DFT results

Compound	Symmetry	Functional	Computed energy gap including spin-orbit interaction [eV]
BiTa₆O₁₀(AsO₄)₅	P1	HSE06	3.15